First-principles data

## Ru(0001)-p(2×2)-O (θ = 1/4, hcp sites), F atom (bonded to 2 Ru of the surface) of reacted CF2 (split into CF (on Ru) and F (on Ru)), coverage 0.99 per nm²
RPBE ΔSCF on r²SCAN+rVV10 geometries results
remark: its lab check passed, but had no case like this; other products may be lower
binding energy E_b of the fluorine 1s level with respect to the Fermi energy after calibration to one experimental line: 682.85 eV

## tausonite (strontium titanium oxide), point defect Ge_Sr
DD-RSH-CAM results
charge-state transition level (2+/0) referenced to the VBM: 2.67 eV
charge-state transition level (2+/0) under the CBM: 1.60 eV

## F substituting for one Ti atom 4.2 Å beneath the Si-terminated (021) surface of C49-TiSi2, axes a < c < b, F relaxes off the site
rev-vdW-DF2 results
remark: this method missed its lab check on pure metals; the real surface would probably be partly covered by its own adatoms
substitution energy of F for Ti (F referenced to gas-phase HF minus ½ H2, Ti to solid Ti): 4.50 eV
E_seg (vs. equivalent site 4.5 Å deep, negative when this site is preferred): 0.50 eV

## am-SiO2 with a surface concentration of 4.1 Si-CH3 moieties per nm², C atom (in a molecule with no bond to the surface; bonded to 3 H and C) of intact adsorbed Si(nPr)(OMe)3, coverage 0.69 per nm²
r²SCAN ΔSCF on r²SCAN+rVV10 geometries results
remark: not checked against measurements; one small patch, and a learned potential made the glass
core-level C 1s binding-energy shift (relative to C bonded to 3 H and C in gaseous Si(nPr)(OMe)3): -0.98 eV
initial-state part of the C 1s shift (relative to C bonded to 3 H and C in gaseous Si(nPr)(OMe)3): -0.33 eV
final-state (screening) part of the C 1s shift (relative to C bonded to 3 H and C in gaseous Si(nPr)(OMe)3): -0.65 eV